First-principles data

Crystal; Symmetry; Case; Method; Surface formation energy [J/m2]
KTa2Se4; Pm; (001) surface; r2SCAN+rVV10; 0.35